{"compound": "rhombohedral PdNiO2", "space_group": "R-3m", "method": "DFT-PBEsol", "density [g/cm³]": 7.84, "states at Fermi level [per eV per atom]": 0.48}